Computed values

La2FeTiSiN3 (P4/nmm, #129) (NSP calculation) was studied in DFT (r2SCAN), where its ΔE_f equals -1.31 eV atom⁻¹.

MnZn2Ga2P4 (R3m, #160) was studied in r2SCAN+rVV10, where its ΔE_f equals -0.41 eV atom⁻¹.

Within r2SCAN+rVV10, Cd2PCl (P-4m2, #115) is found to have a ΔE_f of -0.57 eV atom⁻¹.

Within DFT (r2SCAN), Pa2CoAl3 (P6_3/mmc, #194) is found to have a ΔE_f of -0.33 eV atom⁻¹.

Ni2AlO4 (P4_332, #212) was studied in DFT (r2SCAN), where its ΔE_f equals -1.86 eV atom⁻¹.

Ba2CuCoN2 (Fmmm, #69) was studied in DFT (r2SCAN), where its ΔE_f equals -0.49 eV atom⁻¹.

Mn6P2Te3 (Cmme, #67) was studied in r2SCAN+rVV10, where its ΔE_f equals -0.53 eV atom⁻¹.

Ni2InGaO5 (P2_1/c, #14) was studied in r2SCAN+U, where its ΔE_f equals -1.63 eV atom⁻¹.

TiTa3C (P2_1/m, #11) was studied in DFT (r2SCAN), where its ΔE_f equals -0.33 eV atom⁻¹.

Within r2SCAN+U+rVV10, CoSnF7 (C222_1, #20) is found to have a ΔE_f of -2.39 eV atom⁻¹.

Within r2SCAN+rVV10, Mo3As5 (C2/m) is found to have a ΔE_f of -0.21 eV atom⁻¹.

Within r2SCAN+rVV10, BiSbF (P21/c) is found to have a ΔE_f of -1.11 eV atom⁻¹.

MnFeF5 (P21/c) was studied in r2SCAN+U, where its ΔE_f equals -2.76 eV atom⁻¹.

WSb2Se5 (P3, #143) was studied in r2SCAN+rVV10, where its ΔE_f equals -0.37 eV atom⁻¹.

Within r2SCAN+rVV10, ZnGa2As2 (Pm, #6) is found to have a ΔE_f of -0.27 eV atom⁻¹.

VCuSi2 (I-4m2, #119) was studied in DFT (r2SCAN), where its ΔE_f equals -0.20 eV atom⁻¹.

In4C3H10SF12 (Cm, #8) was studied in DFT (r2SCAN), where its ΔE_f equals -1.57 eV atom⁻¹.

Cr3Co7Ga6 (P-4m2, #115) was studied in DFT (r2SCAN), where its ΔE_f equals -0.10 eV atom⁻¹.

IrMo3Te5 (P-1, #2) was studied in r2SCAN+rVV10, where its ΔE_f equals -0.25 eV atom⁻¹.

InTi3N3 (P4/nmm, #129) was studied in DFT (r2SCAN), where its ΔE_f equals -1.56 eV atom⁻¹.

Li2Ru2Ge2B (Cmcm, #63) was studied in DFT (r2SCAN), where its ΔE_f equals -0.26 eV atom⁻¹.

Within DFT (r2SCAN), HgGa6GeAs8 (F-43m, #216) is found to have a ΔE_f of -0.29 eV atom⁻¹.

Within r2SCAN+rVV10, Bi2Pd3S6 (C2/m) is found to have a ΔE_f of -0.40 eV atom⁻¹.

Within r2SCAN+rVV10, LaAl3Te6 (P2, #3) is found to have a ΔE_f of -0.85 eV atom⁻¹.